Calculations on ScMo5 (P4/mmm) with PBEsol yield a resistivity–mean free path product in the basal plane of 7.045 10⁻¹⁶ Ω m², a bulk resistivity × MFP, c direction of 18.59 10⁻¹⁶ Ω m², a νH of 0.300, an aggregate compressional wave velocity VP of 5.984 km s⁻¹, a vt (polycrystal) of 3.196 km s⁻¹ and a Debye temperature derived from elastic moduli of 421.6 K. With r2SCAN, we obtain for HfZrZnAg (P4mm) a resistivity–mean free path product in the basal plane of 16.82 10⁻¹⁶ Ω m² and a bulk resistivity × MFP, c direction of 34.14 10⁻¹⁶ Ω m². With PBEsol, we obtain for CuAg (P3̄m1) a resistivity–mean free path product in the basal plane of 7.711 10⁻¹⁶ Ω m², a bulk resistivity × MFP, c direction of 8.160 10⁻¹⁶ Ω m², a νH of 0.363, an aggregate compressional wave velocity VP of 4.339 km s⁻¹, a vt (polycrystal) of 2.012 km s⁻¹ and a Debye temperature derived from elastic moduli of 278.4 K. With PBEsol, we obtain for Zr4InGa (I422) a resistivity–mean free path product in the basal plane of 16.34 10⁻¹⁶ Ω m², a bulk resistivity × MFP, c direction of 10.01 10⁻¹⁶ Ω m², a νH of 0.297, an aggregate compressional wave velocity VP of 4.953 km s⁻¹, a vt (polycrystal) of 2.662 km s⁻¹ and a Debye temperature derived from elastic moduli of 320.7 K. Calculations on Ti₂GaP (R3̄m) with r2SCAN yield a resistivity–mean free path product in the basal plane of 23.07 10⁻¹⁶ Ω m² and a bulk resistivity × MFP, c direction of 20.19 10⁻¹⁶ Ω m². With PBEsol, we obtain for LaScZn₄ (P6/mmm) a resistivity–mean free path product in the basal plane of 13.98 10⁻¹⁶ Ω m², a bulk resistivity × MFP, c direction of 15.71 10⁻¹⁶ Ω m², a νH of 0.283, an aggregate compressional wave velocity VP of 4.470 km s⁻¹, a vt (polycrystal) of 2.457 km s⁻¹ and a Debye temperature derived from elastic moduli of 302.8 K. With PBEsol, we obtain for SnGe (P4/nmm) a resistivity–mean free path product in the basal plane of 5.843 10⁻¹⁶ Ω m² and a bulk resistivity × MFP, c direction of 8.166 10⁻¹⁶ Ω m². With r2SCAN, we obtain for SrAg2Au (R3m) a resistivity–mean free path product in the basal plane of 15.22 10⁻¹⁶ Ω m² and a bulk resistivity × MFP, c direction of 28.45 10⁻¹⁶ Ω m².